DFT results

We ran HSE06@PBE on a sheet of SnSeS (remark: doubtful) and found that its CBM depth below vacuum is 5.00 eV. When an isolated sheet of Bi$_{3}$Sb$_{3}$Se$_{5}$S$_{4}$ is calculated with PBE, the CBM depth below vacuum is 5.06 eV. When an isolated sheet of In$_{4}$Se$_{3}$S (C2/m, No. 12) (2 layers) is calculated with HSE06@PBE, the CBM depth below vacuum is 4.40 eV. When an Al$_{5}$PAs$_{3}$Sb(010) slab (Imm2, No. 44) (6.1 Å film) is calculated with HSE06, the CBM depth below vacuum is 4.91 eV. We ran PBEsol on a SnGeO$_{4}$(100) slab (Cmmm, No. 65) (9.7 Å film) and found that its CBM depth below vacuum is 7.09 eV. We ran PBEsol on the (11-20) surface of ZrSiC2 (P63mc) (8.2 Å film) and found that its CBM depth below vacuum is 2.82 eV. We ran rev-vdW-DF2 on an isolated sheet of 3R-moly disulfide (1 layer) and found that its CBM depth below vacuum is 4.34 eV. Measurements on MoS2 (P63/mmc) find an electron affinity of 4 eV. When a SnSiO$_{4}$(100) slab (P$\bar{4}$2$_{1}$m, No. 113) (8.9 Å film) is calculated with LDA, the CBM depth below vacuum is 6.02 eV. When a SnSi$_{3}$C$_{4}$(11$\bar{2}$0) slab (P3m1, No. 156) (6.4 Å film) is calculated with PBEsol, the CBM depth below vacuum is 4.42 eV. We ran PBEsol on an alpha-copper indium selenide(110) slab (6.1 Å film) and found that its CBM depth below vacuum is 4.53 eV. Experiment gives CuInSe2 (I-42d) an electron affinity of 4.58 eV. When a sheet of CuInTe2 (P-4m2) (2 layers) is calculated with PBE+D3(BJ), the CBM depth below vacuum is 3.97 eV. We ran PBEsol on a wurtzite aluminum monophosphide(11$\bar{2}$0) slab (9.7 Å film) and found that its CBM depth below vacuum is 4.01 eV.